Simulation summary

Within r2SCAN+U, mullite-type YMn2O5 is found to have a bulk modulus of 175 GPa. P1 S2 Se2 Y1 [P-1, #2] was studied in r2SCAN+rVV10, where its bulk modulus equals 24 GPa. Ag1 Pd2 Pt9 [P4/mmm, #123] was studied in r2SCAN, where its bulk modulus equals 239 GPa. Within r2SCAN+rVV10, C4H6CdO6 [P-1] is found to have a bulk modulus of 32 GPa. Ge1 P1 Sb1 [Pm, #6] was studied in r2SCAN+rVV10, where its bulk modulus equals 37 GPa. C24H32CuN8O4S2 [P-1, #2] was studied in r2SCAN+rVV10, where its bulk modulus equals 16 GPa. CaRhPd [Imma] was studied in r2SCAN, where its bulk modulus equals 120 GPa. Within r2SCAN, Ca6Mg5Zn [Cmmm] is found to have a bulk modulus of 27 GPa.